{"compound": "NaScTi15O32", "space_group": "Pm, #6", "method": "B3LYP", "average volume per atom [Å^3/atom]": 12}
{"compound": "Al2SiSe", "space_group": "I-42d, #122", "system": "temperature: 300, grain: 20", "method": "Boltzmann equation in r²SCAN+rVV10", "r2SCAN BTE lattice thermal conductivity at 300 K, averaged over x, y and z [W/mK]": 18.69, "smallest principal value of the lattice thermal conductivity tensor at 300 K from the Boltzmann transport equation with r²SCAN [W/mK]": 17.89, "ratio of κ_L in the most conductive direction to that in the least conductive at 300 K (Boltzmann transport, r²SCAN)": 1.07, "average phonon linewidth-to-frequency ratio at 300 K from the Boltzmann transport equation with r2SCAN [%]": 0.79, "off-diagonal share of the lattice thermal conductivity at 300 K from r2SCAN Boltzmann transport [%]": 0.77, "direction-averaged lattice thermal conductivity κ_L for 20 nm grains at 300 K from dispersion-corrected r2SCAN [W/mK]": 4.18}
{"compound": "Ra2AuAs", "space_group": "Fm-3m, #225", "method": "r²SCAN+rVV10", "average volume per atom [Å^3/atom]": 33}
{"compound": "Mo3As2Te2", "space_group": "R3m, #160", "method": "r²SCAN", "r2SCAN logarithmically averaged phonon energy ħω_log [meV]": 16.0, "clean-limit London penetration depth (r2SCAN) [nm]": 92, "ξ_0 (clean limit, r2SCAN) [nm]": 817, "r2SCAN-calculated λ × mean-squared phonon energy [meV²]": 174}
{"compound": "NiAl2O4 (nickel aluminate)", "space_group": "Fd-3m, #227", "system": "temperature: 300", "method": "Boltzmann equation in PET-OMat, on a structure that the potential relaxed and DFT didn't", "average phonon thermal conductivity at 300 K from Boltzmann transport with an ML potential [W/mK]": 15.76, "maximum directional lattice thermal conductivity κ_lat at T = 300 K (BTE with MLIP force constants) [W/mK]": 15.76, "lattice contribution to the thermal conductivity at 300 K, minimized over direction (Boltzmann equation, ML interatomic potential) [W/mK]": 15.76, "MLIP-based Boltzmann-transport lattice thermal conductivity anisotropy (highest/lowest direction) at 300 K": 1.00, "directionally averaged lattice thermal conductivity κ_L of the isotopically pure crystal at 300 K from the phonon BTE with an ML potential [W/mK]": 16.21, "average phonon linewidth-to-frequency ratio at 300 K from the Boltzmann transport equation with a machine-learned interatomic potential [%]": 1.10}
{"compound": "Mg6WO8", "space_group": "Cmmm, #65", "method": "r²SCAN with independent particles and G0W0's gap, where absorption reaches 1 per μm", "remark": "by direct transitions alone, 0.43 eV above the indirect gap", "photon energy at which the absorption coefficient reaches 1 μm⁻¹ [eV]": 2.91}
{"compound": "WAs2Te2", "space_group": "P3m1, #156", "method": "HSE06 with spin-orbit coupling where it matters, averaged at 300 K, over all directions", "average effective mass of holes with the HSE06 hybrid functional [m_0]": 0.70}
{"compound": "ScTiN2", "space_group": "I41/amd, #141", "method": "r²SCAN", "average volume per atom [Å^3/atom]": 10}
{"compound": "Hf2BTe MAX phase", "method": "r²SCAN", "electrical resistivity due to phonon scattering at 300 K in the direction of highest conductivity, calculated with r²SCAN [μΩ-cm]": 27.03, "r2SCAN electrical resistivity anisotropy ratio (max/min)": 1.45, "phonon-limited resistivity at 77 K from the Ziman formula (r2SCAN) [μΩ-cm]": 4.51, "phonon-limited temperature coefficient of resistivity α (r2SCAN, 300 K) [% per K]": 0.398, "Drude mean free time of electrons at 300 K from the r2SCAN functional [fs]": 9.3, "intraband plasma energy at the r2SCAN level [eV]": 4.18}
{"compound": "NdMgSb2", "space_group": "Pbcm, #57", "method": "optB86b-vdW", "density ρ [g/cc]": 6.32, "E_compound − E_competing phases [meV atom⁻¹]": 23, "N(E_F) [per eV per atom]": 0.17}
{"compound": "MgTe", "space_group": "Fm-3m", "method": "r²SCAN+rVV10", "magnetic moment [μ_B/atom]": 0.0}
{"compound": "AlTiBO5", "space_group": "Pnnm", "system": "no spin", "method": "r²SCAN+U", "average volume per atom [Å^3/atom]": 10}